Computed values

1. amorphous InGaZnO_x (In/Ga/Zn molar ratio 4/2/3), O atom (neighbours Ga at 1.85 Å (which has 3 O), Zn at 2.03 Å (5 O), Zn at 2.07 Å (4 O), Zn at 2.22 Å (5 O); 3.2 Å from the defect) at an O vacancy (charge +1; the missing O was bonded to 1 In, 1 Ga and 2 Zn; nearest metals Ga at 1.9 Å, Zn at 2.2 Å, Zn at 2.2 Å, In at 2.9 Å and Ga at 3.2 Å): LAK on r2SCAN geometries (remark: not checked against measurements; a learned potential made the glass; this form is never the stable one in HSE06) ¹⁷O Fermi contact term -39.2 MHz, smallest-magnitude principal value of the ¹⁷O hyperfine tensor -23.9 MHz, ¹⁷O hyperfine tensor eigenvalue of second-largest magnitude -24.2 MHz, ¹⁷O HFC tensor principal value of greatest magnitude -69.4 MHz
2. gallium zinc oxide (amorphous, 1 Ga per 1 Zn), O atom (neighbours Zn at 1.94 Å (which has 3 O), Ga at 1.95 Å (5 O), Zn at 2.01 Å (4 O), Zn at 2.14 Å (3 O); 1.97 Å from the defect) at an O vacancy holding one H (charge 0; as H on metal; the missing O was bonded to 1 Ga and 3 Zn; nearest metals Zn at 1.7 Å, Zn at 2.0 Å, Ga at 2.2 Å, Zn at 2.3 Å and Ga at 3.3 Å): HSE06 on r2SCAN geometries (remark: not checked against measurements; a learned potential made the glass; this form is never the stable one in HSE06) ¹⁷O Fermi contact term -81.0 MHz, smallest-magnitude principal value of the ¹⁷O hyperfine tensor -67.0 MHz, ¹⁷O hyperfine tensor eigenvalue of second-largest magnitude -67.0 MHz, ¹⁷O HFC tensor principal value of greatest magnitude -109 MHz
3. amorphous InGaZnO4, O atom (neighbours In at 2.08 Å (which has 5 O), In at 2.08 Å (5 O), In at 2.18 Å (5 O); 2.66 Å from the defect) at an O vacancy (charge +1; the missing O was bonded to 2 In and 2 Zn; nearest metals Zn at 1.9 Å, In at 2.1 Å, In at 2.4 Å, Ga at 3.0 Å and Zn at 3.4 Å): DFT-r2SCAN (remark: not checked against measurements; a learned potential made the glass; it may ionize in a larger cell; this form is never the stable one in HSE06) ¹⁷O Fermi contact term -44.2 MHz, smallest-magnitude principal value of the ¹⁷O hyperfine tensor -36.4 MHz, ¹⁷O hyperfine tensor eigenvalue of second-largest magnitude -36.6 MHz, ¹⁷O HFC tensor principal value of greatest magnitude -59.4 MHz
4. amorphous Ga2O3, O atom (neighbours Ga at 1.85 Å (which has 3 O), Ga at 1.87 Å (5 O), Ga at 1.95 Å (5 O); 3.43 Å from the defect) at an O vacancy holding one H (charge 0; as H on metal; the missing O was bonded to 3 Ga; nearest metals Ga at 1.8 Å, Ga at 2.2 Å, Ga at 2.2 Å, Ga at 3.0 Å and Ga at 3.2 Å): HSE06 on r2SCAN geometries (remark: not checked against measurements; a learned potential made the glass; this form is never the stable one in HSE06) ¹⁷O Fermi contact term -47.7 MHz, smallest-magnitude principal value of the ¹⁷O hyperfine tensor -40.1 MHz, ¹⁷O hyperfine tensor eigenvalue of second-largest magnitude -40.5 MHz, ¹⁷O HFC tensor principal value of greatest magnitude -62.4 MHz
5. amorphous In-Ga-Zn oxide (In:Ga:Zn = 3:2:1), O atom (neighbours Ga at 1.84 Å (which has 3 O), Ga at 1.92 Å (4 O), In at 2.12 Å (6 O); 2.73 Å from the defect) at an O vacancy (charge +1; the missing O was bonded to 3 In and 1 Ga; nearest metals Ga at 1.8 Å, In at 2.3 Å, In at 2.6 Å, In at 2.7 Å and In at 3.7 Å): DFT-r2SCAN (remark: not checked against measurements; a learned potential made the glass; this form is never the stable one in HSE06) ¹⁷O Fermi contact term -71.0 MHz, smallest-magnitude principal value of the ¹⁷O hyperfine tensor -61.5 MHz, ¹⁷O hyperfine tensor eigenvalue of second-largest magnitude -62.0 MHz, ¹⁷O HFC tensor principal value of greatest magnitude -89.6 MHz
6. amorphous InGaZnO_x (In/Ga/Zn molar ratio 1/3/2), O atom (neighbours Ga at 1.84 Å (which has 3 O), Zn at 1.94 Å (4 O), In at 2.07 Å (5 O); 2.95 Å from the defect) at an O vacancy holding one H (charge 0; as H on metal; the missing O was bonded to 3 Ga; nearest metals Ga at 1.8 Å, Ga at 1.8 Å, Ga at 2.0 Å, Ga at 3.5 Å and Zn at 3.5 Å): DFT-r2SCAN (remark: not checked against measurements; a learned potential made the glass; it may ionize in a larger cell; this form is never the stable one in HSE06) ¹⁷O Fermi contact term -51.1 MHz, smallest-magnitude principal value of the ¹⁷O hyperfine tensor -42.3 MHz, ¹⁷O hyperfine tensor eigenvalue of second-largest magnitude -42.5 MHz, ¹⁷O HFC tensor principal value of greatest magnitude -68.6 MHz
7. amorphous InGaZnO_x (In/Ga/Zn molar ratio 2/1/1), O atom (neighbours In at 2.05 Å (which has 5 O), In at 2.06 Å (5 O), In at 2.17 Å (6 O); 2.97 Å from the defect) at an O vacancy (charge +1; the missing O was bonded to 3 In and 1 Ga; nearest metals In at 1.9 Å, Ga at 2.2 Å, In at 2.7 Å, In at 3.4 Å and In at 3.6 Å): HSE06 on r2SCAN geometries (remark: not checked against measurements; a learned potential made the glass; this form is never the stable one in HSE06) ¹⁷O Fermi contact term -64.5 MHz, smallest-magnitude principal value of the ¹⁷O hyperfine tensor -52.6 MHz, ¹⁷O hyperfine tensor eigenvalue of second-largest magnitude -53.0 MHz, ¹⁷O HFC tensor principal value of greatest magnitude -87.7 MHz
8. indium gallium oxide (amorphous, 1 In per 5 Ga), O atom (neighbours Ga at 1.88 Å (which has 3 O), Ga at 1.89 Å (4 O), In at 2.19 Å (5 O); 2.31 Å from the defect) at an O vacancy holding one H (charge 0; as H on metal; the missing O was bonded to 1 In and 3 Ga; nearest metals Ga at 1.9 Å, Ga at 2.1 Å, In at 2.3 Å, Ga at 2.3 Å and In at 3.5 Å): LAK on r2SCAN geometries (remark: not checked against measurements; a learned potential made the glass; it may ionize in a larger cell; this form is never the stable one in HSE06) ¹⁷O Fermi contact term -72.6 MHz, smallest-magnitude principal value of the ¹⁷O hyperfine tensor -64.2 MHz, ¹⁷O hyperfine tensor eigenvalue of second-largest magnitude -64.5 MHz, ¹⁷O HFC tensor principal value of greatest magnitude -89.0 MHz
9. amorphous InGaZnO_x (In/Ga/Zn molar ratio 1/3/6), O atom (neighbours Ga at 1.88 Å (which has 4 O), Zn at 2.00 Å (3 O), Zn at 2.05 Å (4 O), Zn at 2.38 Å (5 O); 2.46 Å from the defect) at an O vacancy (charge +1; the missing O was bonded to 1 Ga and 3 Zn; nearest metals Zn at 1.7 Å, Zn at 1.9 Å, Zn at 2.2 Å, Zn at 2.9 Å and Ga at 2.9 Å): LAK on r2SCAN geometries (remark: not checked against measurements; a learned potential made the glass; this form is never the stable one in HSE06) ¹⁷O Fermi contact term -32.4 MHz, smallest-magnitude principal value of the ¹⁷O hyperfine tensor -26.4 MHz, ¹⁷O hyperfine tensor eigenvalue of second-largest magnitude -26.5 MHz, ¹⁷O HFC tensor principal value of greatest magnitude -44.4 MHz
10. amorphous In-Zn oxide (In:Zn = 1:2), O atom (neighbours Zn at 1.89 Å (which has 2 O), Zn at 1.99 Å (4 O), Zn at 2.06 Å (4 O), In at 2.11 Å (5 O); 2.77 Å from the defect) at an O vacancy holding one H (charge 0; as H on metal; the missing O was bonded to 1 In and 3 Zn; nearest metals Zn at 2.0 Å, Zn at 2.2 Å, Zn at 2.3 Å, In at 2.4 Å and Zn at 2.7 Å): HSE06 on r2SCAN geometries (remark: not checked against measurements; a learned potential made the glass; it may ionize in a larger cell; this form is never the stable one in HSE06) ¹⁷O Fermi contact term -70.5 MHz, smallest-magnitude principal value of the ¹⁷O hyperfine tensor -55.8 MHz, ¹⁷O hyperfine tensor eigenvalue of second-largest magnitude -56.3 MHz, ¹⁷O HFC tensor principal value of greatest magnitude -99.3 MHz
11. gallium zinc oxide (amorphous, 1 Ga per 5 Zn), O atom (neighbours Ga at 1.87 Å (which has 3 O), Zn at 1.92 Å (4 O), Zn at 2.06 Å (4 O), Zn at 2.19 Å (4 O); 2.81 Å from the defect) at an O vacancy (charge +1; the missing O was bonded to 2 Ga and 1 Zn; nearest metals Ga at 1.6 Å, Zn at 2.0 Å, Ga at 2.9 Å, Zn at 3.0 Å and Ga at 3.4 Å): HSE06 on r2SCAN geometries (remark: not checked against measurements; a learned potential made the glass; this form is never the stable one in HSE06) ¹⁷O Fermi contact term -60.8 MHz, smallest-magnitude principal value of the ¹⁷O hyperfine tensor -47.3 MHz, ¹⁷O hyperfine tensor eigenvalue of second-largest magnitude -47.8 MHz, ¹⁷O HFC tensor principal value of greatest magnitude -87.3 MHz
12. gallium zinc oxide (amorphous, 5 Ga per 1 Zn), O atom (neighbours Ga at 1.82 Å (which has 3 O), Ga at 1.86 Å (4 O), Ga at 2.35 Å (5 O); 2.84 Å from the defect) at an O vacancy holding one H (charge 0; as H on metal; the missing O was bonded to 3 Ga and 1 Zn; nearest metals Ga at 1.6 Å, Ga at 1.9 Å, Ga at 2.3 Å, Zn at 2.7 Å and Ga at 3.4 Å): LAK on r2SCAN geometries (remark: not checked against measurements; a learned potential made the glass; this form is never the stable one in HSE06) ¹⁷O Fermi contact term -72.0 MHz, smallest-magnitude principal value of the ¹⁷O hyperfine tensor -51.0 MHz, ¹⁷O hyperfine tensor eigenvalue of second-largest magnitude -52.0 MHz, ¹⁷O HFC tensor principal value of greatest magnitude -111 MHz
13. amorphous In-Ga-Zn oxide (In:Ga:Zn = 1:1:2), O atom (neighbours Zn at 1.94 Å (which has 3 O), Ga at 1.97 Å (4 O), Zn at 2.00 Å (4 O), Zn at 2.06 Å (4 O); 2.47 Å from the defect) at an O vacancy (charge +1; the missing O was bonded to 2 In and 2 Zn; nearest metals Zn at 1.8 Å, In at 2.2 Å, In at 2.5 Å, Zn at 2.6 Å and Ga at 3.3 Å): HSE06 on r2SCAN geometries (remark: not checked against measurements; a learned potential made the glass; this form is never the stable one in HSE06) ¹⁷O Fermi contact term -51.4 MHz, smallest-magnitude principal value of the ¹⁷O hyperfine tensor -45.3 MHz, ¹⁷O hyperfine tensor eigenvalue of second-largest magnitude -45.6 MHz, ¹⁷O HFC tensor principal value of greatest magnitude -63.3 MHz
14. amorphous InGaZnO_x (In/Ga/Zn molar ratio 1/1/4), O atom (neighbours Ga at 1.84 Å (which has 3 O), Ga at 1.86 Å (4 O), Zn at 2.03 Å (4 O); 2.85 Å from the defect) at an O vacancy (charge +1; the missing O was bonded to 2 Ga and 2 Zn; nearest metals Ga at 1.8 Å, Ga at 1.9 Å, Zn at 2.5 Å, Zn at 2.7 Å and Zn at 3.3 Å): HSE06 on r2SCAN geometries (remark: not checked against measurements; a learned potential made the glass; it may ionize in a larger cell; this form is never the stable one in HSE06) ¹⁷O Fermi contact term -56.3 MHz, smallest-magnitude principal value of the ¹⁷O hyperfine tensor -48.1 MHz, ¹⁷O hyperfine tensor eigenvalue of second-largest magnitude -48.4 MHz, ¹⁷O HFC tensor principal value of greatest magnitude -72.3 MHz
15. indium zinc oxide (amorphous, 1 In per 5 Zn), O atom (neighbours Zn at 1.90 Å (which has 3 O), Zn at 2.04 Å (4 O), Zn at 2.07 Å (4 O), In at 2.25 Å (5 O); 2.16 Å from the defect) at an O vacancy (charge +1; the missing O was bonded to 4 Zn; nearest metals Zn at 1.9 Å, Zn at 1.9 Å, Zn at 2.0 Å, Zn at 2.1 Å and Zn at 3.5 Å): HSE06 on r2SCAN geometries (remark: not checked against measurements; a learned potential made the glass; it may ionize in a larger cell; this form is never the stable one in HSE06) ¹⁷O Fermi contact term -48.1 MHz, smallest-magnitude principal value of the ¹⁷O hyperfine tensor -40.8 MHz, ¹⁷O hyperfine tensor eigenvalue of second-largest magnitude -41.0 MHz, ¹⁷O HFC tensor principal value of greatest magnitude -62.6 MHz
16. indium gallium oxide (amorphous, 3 In per 1 Ga), O atom (neighbours In at 2.09 Å (which has 4 O), In at 2.10 Å (5 O), In at 2.27 Å (6 O), In at 2.52 Å (6 O); 2.82 Å from the defect) at an O vacancy (charge +1; the missing O was bonded to 4 In; nearest metals In at 2.0 Å, In at 2.3 Å, In at 2.6 Å, In at 3.4 Å and In at 3.9 Å): LAK on r2SCAN geometries (remark: not checked against measurements; a learned potential made the glass; it may ionize in a larger cell; this form is never the stable one in HSE06) ¹⁷O Fermi contact term -53.2 MHz, smallest-magnitude principal value of the ¹⁷O hyperfine tensor -44.5 MHz, ¹⁷O hyperfine tensor eigenvalue of second-largest magnitude -44.7 MHz, ¹⁷O HFC tensor principal value of greatest magnitude -70.3 MHz
17. amorphous InGaZnO_x (In/Ga/Zn molar ratio 5/1/6), O atom (neighbours Zn at 1.87 Å (which has 3 O), In at 2.11 Å (6 O), In at 2.17 Å (6 O); 3.08 Å from the defect) at an O vacancy (charge +1; the missing O was bonded to 1 In, 1 Ga and 1 Zn; nearest metals Zn at 1.7 Å, Ga at 1.9 Å, In at 2.7 Å, Zn at 3.3 Å and Zn at 3.3 Å): HSE06 on r2SCAN geometries (remark: not checked against measurements; a learned potential made the glass; it may ionize in a larger cell; this form is never the stable one in HSE06) ¹⁷O Fermi contact term -41.7 MHz, smallest-magnitude principal value of the ¹⁷O hyperfine tensor -31.8 MHz, ¹⁷O hyperfine tensor eigenvalue of second-largest magnitude -32.1 MHz, ¹⁷O HFC tensor principal value of greatest magnitude -61.1 MHz
18. amorphous InGaZnO_x (In/Ga/Zn molar ratio 1/2/1), O atom (neighbours Ga at 1.89 Å (which has 3 O), Ga at 1.90 Å (5 O), Ga at 2.09 Å (5 O), Zn at 2.23 Å (5 O); 3.09 Å from the defect) at an O vacancy (charge +1; the missing O was bonded to 2 Ga and 1 Zn; nearest metals Ga at 1.7 Å, Zn at 2.0 Å, Ga at 2.6 Å, Zn at 3.4 Å and Ga at 3.5 Å): LAK on r2SCAN geometries (remark: not checked against measurements; a learned potential made the glass; this form is never the stable one in HSE06) ¹⁷O Fermi contact term -65.4 MHz, smallest-magnitude principal value of the ¹⁷O hyperfine tensor -56.0 MHz, ¹⁷O hyperfine tensor eigenvalue of second-largest magnitude -56.3 MHz, ¹⁷O HFC tensor principal value of greatest magnitude -84.0 MHz
19. amorphous In-Ga-Zn oxide (In:Ga:Zn = 3:1:1), O atom (neighbours In at 2.11 Å (which has 5 O), In at 2.13 Å (6 O), In at 2.26 Å (7 O), In at 2.31 Å (6 O); 2.81 Å from the defect) at an O vacancy (charge +1; the missing O was bonded to 3 In; nearest metals In at 2.0 Å, In at 2.1 Å, In at 2.3 Å, In at 3.3 Å and Ga at 3.6 Å): HSE06 on r2SCAN geometries (remark: not checked against measurements; a learned potential made the glass; it may ionize in a larger cell; this form is never the stable one in HSE06) ¹⁷O Fermi contact term -35.6 MHz, smallest-magnitude principal value of the ¹⁷O hyperfine tensor -30.5 MHz, ¹⁷O hyperfine tensor eigenvalue of second-largest magnitude -30.7 MHz, ¹⁷O HFC tensor principal value of greatest magnitude -45.6 MHz
20. gallium zinc oxide (amorphous, 1 Ga per 2 Zn), O atom (neighbours Ga at 1.90 Å (which has 3 O), Zn at 1.97 Å (4 O), Zn at 2.02 Å (4 O), Zn at 2.05 Å (4 O); 2.77 Å from the defect) at an O vacancy (charge +1; the missing O was bonded to 1 Ga and 3 Zn; nearest metals Ga at 1.7 Å, Zn at 1.8 Å, Zn at 2.6 Å, Zn at 2.6 Å and Zn at 3.5 Å): HSE06 on r2SCAN geometries (remark: not checked against measurements; a learned potential made the glass; this form is never the stable one in HSE06) ¹⁷O Fermi contact term -64.5 MHz, smallest-magnitude principal value of the ¹⁷O hyperfine tensor -52.2 MHz, ¹⁷O hyperfine tensor eigenvalue of second-largest magnitude -52.6 MHz, ¹⁷O HFC tensor principal value of greatest magnitude -88.8 MHz
21. amorphous InGaZnO_x (In/Ga/Zn molar ratio 2/1/3), O atom (neighbours Ga at 1.86 Å (which has 3 O), In at 2.14 Å (5 O), In at 2.16 Å (6 O); 2.9 Å from the defect) at an O vacancy (charge +1; the missing O was bonded to 1 In, 1 Ga and 2 Zn; nearest metals Ga at 1.8 Å, Zn at 2.2 Å, Zn at 2.3 Å, In at 2.5 Å and Zn at 3.5 Å): HSE06 on r2SCAN geometries (remark: not checked against measurements; a learned potential made the glass; this form is never the stable one in HSE06) ¹⁷O Fermi contact term -39.5 MHz, smallest-magnitude principal value of the ¹⁷O hyperfine tensor -31.3 MHz, ¹⁷O hyperfine tensor eigenvalue of second-largest magnitude -31.5 MHz, ¹⁷O HFC tensor principal value of greatest magnitude -55.8 MHz
22. amorphous InGaZnO_x (In/Ga/Zn molar ratio 2/3/1), O atom (neighbours Ga at 1.88 Å (which has 4 O), In at 2.08 Å (6 O), In at 2.16 Å (5 O); 3.24 Å from the defect) at an O vacancy holding two H (charge +1; as H2; the missing O was bonded to 1 In, 2 Ga and 1 Zn; nearest metals Ga at 2.1 Å, Ga at 2.3 Å, In at 2.4 Å, Zn at 2.8 Å and Ga at 3.4 Å): DFT-r2SCAN (remark: not checked against measurements; a learned potential made the glass; this form is never the stable one in HSE06) ¹⁷O Fermi contact term -102 MHz, smallest-magnitude principal value of the ¹⁷O hyperfine tensor -93.0 MHz, ¹⁷O hyperfine tensor eigenvalue of second-largest magnitude -94.0 MHz, ¹⁷O HFC tensor principal value of greatest magnitude -119 MHz
23. amorphous InGaZnO_x (In/Ga/Zn molar ratio 2/1/2), O atom (neighbours Ga at 1.92 Å (which has 4 O), In at 2.11 Å (5 O), In at 2.21 Å (4 O); 3.25 Å from the defect) at an O vacancy (charge +1; the missing O was bonded to 3 In and 1 Zn; nearest metals In at 2.0 Å, Zn at 2.1 Å, In at 2.2 Å, In at 2.6 Å and Zn at 3.6 Å): HSE06 on r2SCAN geometries (remark: not checked against measurements; a learned potential made the glass; this form is never the stable one in HSE06) ¹⁷O Fermi contact term -35.0 MHz, smallest-magnitude principal value of the ¹⁷O hyperfine tensor -27.7 MHz, ¹⁷O hyperfine tensor eigenvalue of second-largest magnitude -27.8 MHz, ¹⁷O HFC tensor principal value of greatest magnitude -49.6 MHz